First-principles data

## CdSe:Ga (wurtzite, P63mc) with Ga_Cd on 6.25% of the Cd sublattice, 1.1×10²¹ cm⁻³, periodic array of neutral dopants, at the undoped r2SCAN+rVV10 lattice, no spin-orbit coupling
LAK on r2SCAN geometries results
remark: the same calculation in HSE06 missed its lab check
optical band gap widening of the undoped host with the same number of electrons in the rigid-band model: 1.501 eV
optical effective mass for the same electron doping modeled by a rigid Fermi-level shift in the undoped host: 0.471 mₑ
unscreened Drude plasma frequency of the pure host with equivalent rigid-band electron doping: 1.79 eV

## zinc-doped GaSb (F-43m) with a dopant concentration of 5.5×10²⁰ atoms/cm³ (3.12% of the gallium replaced), periodic array of neutral dopants, at the undoped r2SCAN+rVV10 lattice, no spin-orbit coupling
TASK on r2SCAN geometries results
remark: the same calculation in HSE06 missed its lab check
Moss–Burstein shift from rigid-band doping of the pure host to the same hole concentration: 0.504 eV
rigid-band m*<sub>opt</sub> of the dopant-free host at matched hole concentration: 0.306 mₑ
unscreened plasma energy of the undoped host in the rigid-band approximation at the same hole concentration: 1.57 eV

## carbon-doped GaSb (F-43m) with a dopant concentration of 5.5×10²⁰ atoms/cm³ (3.12% of the antimony replaced), periodic array of neutral dopants, at the undoped r2SCAN+rVV10 lattice, no spin-orbit coupling
r²SCAN results
remark: the same calculation in HSE06 missed its lab check
Moss–Burstein shift from rigid-band doping of the pure host to the same hole concentration: 0.487 eV
rigid-band m*<sub>opt</sub> of the dopant-free host at matched hole concentration: 0.320 mₑ
unscreened plasma energy of the undoped host in the rigid-band approximation at the same hole concentration: 1.54 eV

## mercury-doped GaSb (F-43m) with a dopant concentration of 5.5×10²⁰ atoms/cm³ (3.12% of the gallium replaced), periodic array of neutral dopants, at the undoped r2SCAN+rVV10 lattice, no spin-orbit coupling
LAK on r2SCAN geometries results
remark: the same calculation in HSE06 missed its lab check
energy upshift ΔE of the fundamental absorption edge: 0.373 eV
optical effective mass of holes m*<sub>opt</sub>: 0.327 mₑ
Drude plasma frequency: 1.52 eV

## Zn<sub>2</sub>SnO<sub>4</sub> (P<sub>4122</sub>) doped to 1.5×10²¹ cm⁻³ with W on the Sn sublattice (12.5% of sites), periodic array of neutral dopants, at the undoped r2SCAN lattice, no spin-orbit coupling
LAK on r2SCAN geometries results
remark: the same calculation in HSE06 missed its lab check; dopant states pin the Fermi level, so the carrier count is an estimate
optical band gap widening of the undoped host with the same number of electrons in the rigid-band model: 0.332 eV
optical effective mass for the same electron doping modeled by a rigid Fermi-level shift in the undoped host: 0.300 mₑ
unscreened Drude plasma frequency of the pure host with equivalent rigid-band electron doping: 0.753 eV

## R3m-phase InGaZnO<sub>4</sub> doped on the Zn site at Ti/(Ti + Zn) = 25 at.% (3.1×10²¹ Ti atoms/cm³), crystal with Ga and Zn in separate layers, periodic array of neutral dopants, at the undoped r2SCAN lattice, site symmetry m, no spin-orbit coupling
LAK on r2SCAN geometries results
remark: the same calculation in HSE06 missed its lab check; another form is close in energy, and other methods may prefer it
optical band gap widening of the undoped host with the same number of electrons in the rigid-band model: 1.960 eV
optical effective mass for the same electron doping modeled by a rigid Fermi-level shift in the undoped host: 0.646 mₑ
unscreened Drude plasma frequency of the pure host with equivalent rigid-band electron doping: 2.56 eV

## silicon-doped GaSb (F-43m) with a dopant concentration of 5.5×10²⁰ atoms/cm³ (3.12% of the antimony replaced), periodic array of neutral dopants, at the undoped r2SCAN+rVV10 lattice, no spin-orbit coupling
TASK on r2SCAN geometries results
remark: the same calculation in HSE06 missed its lab check
energy upshift ΔE of the fundamental absorption edge: 0.511 eV
optical effective mass of holes m*<sub>opt</sub>: 0.309 mₑ
Drude plasma frequency: 1.57 eV

## GaAlAs2 (P-4m2) with Mg on 6.25% of the Al sites (6.8×10²⁰ cm⁻³), ordered alloy, periodic array of neutral dopants, at the undoped r2SCAN lattice, no spin-orbit coupling
r²SCAN results
remark: the same calculation in HSE06 missed its lab check
energy upshift ΔE of the fundamental absorption edge: 0.223 eV
optical effective mass of holes m*<sub>opt</sub>: 0.504 mₑ
Drude plasma frequency: 1.37 eV

## InN (space group P63mc) doped with 2.0×10²¹ cm⁻³ Te (6.25% of the N sublattice), periodic array of neutral dopants, at the undoped r2SCAN lattice, no spin-orbit coupling
r²SCAN results
remark: the same calculation in HSE06 missed its lab check
optical band gap widening of the undoped host with the same number of electrons in the rigid-band model: 2.332 eV
optical effective mass for the same electron doping modeled by a rigid Fermi-level shift in the undoped host: 0.576 mₑ
unscreened Drude plasma frequency of the pure host with equivalent rigid-band electron doping: 2.19 eV

## beryllium-doped GaSb (F-43m) with a dopant concentration of 5.5×10²⁰ atoms/cm³ (3.12% of the gallium replaced), periodic array of neutral dopants, at the undoped r2SCAN+rVV10 lattice, no spin-orbit coupling
LAK on r2SCAN geometries results
remark: the same calculation in HSE06 missed its lab check
Moss–Burstein shift from rigid-band doping of the pure host to the same hole concentration: 0.471 eV
rigid-band m*<sub>opt</sub> of the dopant-free host at matched hole concentration: 0.325 mₑ
unscreened plasma energy of the undoped host in the rigid-band approximation at the same hole concentration: 1.53 eV

## Be-doped Ge (Fd-3m, 6.8×10²⁰ cm⁻³, 1.56 at.% substitutional Be), periodic array of neutral dopants, at the undoped r2SCAN lattice, no spin-orbit coupling, conduction band edge taken at L
LAK on r2SCAN geometries results
remark: the same calculation in HSE06 missed its lab check
Moss–Burstein shift from rigid-band doping of the pure host to the same hole concentration: 0.877 eV
rigid-band m*<sub>opt</sub> of the dopant-free host at matched hole concentration: 0.327 mₑ
unscreened plasma energy of the undoped host in the rigid-band approximation at the same hole concentration: 2.40 eV

## wurtzite-phase CdSe (P6_3mc) with an Br concentration of 2.4×10²⁰ cm⁻³ (1.39% of the Se sites), periodic array of neutral dopants, at the undoped r2SCAN+rVV10 lattice, no spin-orbit coupling
LAK on r2SCAN geometries results
remark: the same calculation in HSE06 missed its lab check
optical band gap widening of the undoped host with the same number of electrons in the rigid-band model: 0.829 eV
optical effective mass for the same electron doping modeled by a rigid Fermi-level shift in the undoped host: 0.269 mₑ
unscreened Drude plasma frequency of the pure host with equivalent rigid-band electron doping: 1.12 eV

## aluminum-doped cubic ZnS (space group F-43m), 6.25% Zn-site substitution, 1.6×10²¹ cm⁻³, periodic array of neutral dopants, at the undoped r2SCAN lattice, no spin-orbit coupling
HSE06 on r2SCAN geometries results
remark: this method missed its lab check; the sampled k-points may miss some valleys
optical band gap widening (undoped host, same electron concentration, jellium background): 1.252 eV
electron optical effective mass (undoped host, same electron concentration, jellium background): 0.462 mₑ
Drude plasma frequency of the pristine host with the same electron concentration and a uniform compensating background: 2.18 eV

## Mg-doped GaAlAs<sub>2</sub> (P-4m2, 3.12% of Ga sites substituted, 3.4×10²⁰ cm⁻³), ordered alloy, periodic array of neutral dopants, at the undoped r2SCAN lattice, no spin-orbit coupling
r²SCAN results
remark: the same calculation in HSE06 missed its lab check
Moss–Burstein shift from rigid-band doping of the pure host to the same hole concentration: 0.169 eV
rigid-band m*<sub>opt</sub> of the dopant-free host at matched hole concentration: 0.467 mₑ
unscreened plasma energy of the undoped host in the rigid-band approximation at the same hole concentration: 1.00 eV

## MgZnO2 (Pmc21) with Si on 3.12% of the Zn sites (6.6×10²⁰ cm⁻³), ordered alloy, periodic array of neutral dopants, at the undoped r2SCAN lattice, no spin-orbit coupling
TASK on r2SCAN geometries results
remark: the same calculation in HSE06 missed its lab check
optical band gap widening of the undoped host with the same number of electrons in the rigid-band model: 1.032 eV
optical effective mass for the same electron doping modeled by a rigid Fermi-level shift in the undoped host: 0.515 mₑ
unscreened Drude plasma frequency of the pure host with equivalent rigid-band electron doping: 1.88 eV

## lithium-doped CdTe (F-43m) with a dopant concentration of 4.5×10²⁰ atoms/cm³ (3.12% of the cadmium replaced), periodic array of neutral dopants, at the undoped r2SCAN+rVV10 lattice, no spin-orbit coupling
LAK on r2SCAN geometries results
remark: the same calculation in HSE06 missed its lab check
Moss–Burstein shift from rigid-band doping of the pure host to the same hole concentration: 0.250 eV
rigid-band m*<sub>opt</sub> of the dopant-free host at matched hole concentration: 0.619 mₑ
unscreened plasma energy of the undoped host in the rigid-band approximation at the same hole concentration: 1.00 eV

## aluminum-doped ZnTe (F-43m) with a dopant concentration of 5.6×10²⁰ atoms/cm³ (3.12% of the zinc replaced), periodic array of neutral dopants, at the undoped r2SCAN+rVV10 lattice, no spin-orbit coupling
LAK on r2SCAN geometries results
remark: the same calculation in HSE06 missed its lab check
optical band gap widening of the undoped host with the same number of electrons in the rigid-band model: 0.530 eV
optical effective mass for the same electron doping modeled by a rigid Fermi-level shift in the undoped host: 0.254 mₑ
unscreened Drude plasma frequency of the pure host with equivalent rigid-band electron doping: 1.74 eV

## Ge:Zn (Fd-3m, 3.12 at.% substitutional, N_Zn = 1.4×10²¹ cm⁻³), periodic array of neutral dopants, at the undoped r2SCAN lattice, no spin-orbit coupling, conduction band edge taken at L
HSE06 on r2SCAN geometries results
remark: this method missed its lab check
increase in the absorption threshold energy on adding the same number of holes to the undoped host in jellium: 1.225 eV
optical mass of the pristine host at the same hole density with compensating jellium: 0.357 mₑ
bare plasma frequency ω<sub>p</sub> of the pristine host at equal hole density in a uniform neutralising background: 3.25 eV

## orthorhombic MgZnO<sub>2</sub> (Pmc2₁) doped with Mo at 3.12% of the Mg sites, i.e. 6.6×10²⁰ Mo per cm³, ordered alloy, periodic array of neutral dopants, at the undoped r2SCAN lattice, site symmetry 1, no spin-orbit coupling
LAK on r2SCAN geometries results
remark: the same calculation in HSE06 missed its lab check; another form is close in energy, and other methods may prefer it
optical band gap widening of the undoped host with the same number of electrons in the rigid-band model: 0.746 eV
optical effective mass for the same electron doping modeled by a rigid Fermi-level shift in the undoped host: 0.441 mₑ
unscreened Drude plasma frequency of the pure host with equivalent rigid-band electron doping: 1.44 eV

## Ge (Fd-3m) with Cd on 0.781% of the Ge sites (3.4×10²⁰ cm⁻³), periodic array of neutral dopants, at the undoped r2SCAN lattice, no spin-orbit coupling, conduction band edge taken at L
TASK on r2SCAN geometries results
remark: the same calculation in HSE06 missed its lab check
Moss–Burstein shift from rigid-band doping of the pure host to the same hole concentration: 0.671 eV
rigid-band m*<sub>opt</sub> of the dopant-free host at matched hole concentration: 0.267 mₑ
unscreened plasma energy of the undoped host in the rigid-band approximation at the same hole concentration: 1.88 eV

## calcium-doped GaSb (F-43m) with a dopant concentration of 5.5×10²⁰ atoms/cm³ (3.12% of the gallium replaced), periodic array of neutral dopants, at the undoped r2SCAN+rVV10 lattice, site symmetry 3m, no spin-orbit coupling
LAK on r2SCAN geometries results
remark: the same calculation in HSE06 missed its lab check; another form is close in energy, and other methods may prefer it
energy upshift ΔE of the fundamental absorption edge: 0.378 eV
optical effective mass of holes m*<sub>opt</sub>: 0.361 mₑ
Drude plasma frequency: 1.45 eV

## magnesium-doped GaSb (F-43m) with a dopant concentration of 5.5×10²⁰ atoms/cm³ (3.12% of the gallium replaced), periodic array of neutral dopants, at the undoped r2SCAN+rVV10 lattice, no spin-orbit coupling
TASK on r2SCAN geometries results
remark: the same calculation in HSE06 missed its lab check
Moss–Burstein shift from rigid-band doping of the pure host to the same hole concentration: 0.504 eV
rigid-band m*<sub>opt</sub> of the dopant-free host at matched hole concentration: 0.306 mₑ
unscreened plasma energy of the undoped host in the rigid-band approximation at the same hole concentration: 1.57 eV

## ZnSe (F-43m) with Br on 3.12% of the Se sites (6.9×10²⁰ cm⁻³), periodic array of neutral dopants, at the undoped r2SCAN lattice, no spin-orbit coupling
r²SCAN results
remark: the same calculation in HSE06 missed its lab check
optical band gap widening of the undoped host with the same number of electrons in the rigid-band model: 1.286 eV
optical effective mass for the same electron doping modeled by a rigid Fermi-level shift in the undoped host: 0.390 mₑ
unscreened Drude plasma frequency of the pure host with equivalent rigid-band electron doping: 1.56 eV

## bromine-doped CdTe (F-43m) with a dopant concentration of 9.0×10²⁰ atoms/cm³ (6.25% of the tellurium replaced), periodic array of neutral dopants, at the undoped r2SCAN+rVV10 lattice, no spin-orbit coupling
LAK on r2SCAN geometries results
remark: the same calculation in HSE06 missed its lab check
optical band gap widening of the undoped host with the same number of electrons in the rigid-band model: 1.209 eV
optical effective mass for the same electron doping modeled by a rigid Fermi-level shift in the undoped host: 0.363 mₑ
unscreened Drude plasma frequency of the pure host with equivalent rigid-band electron doping: 1.85 eV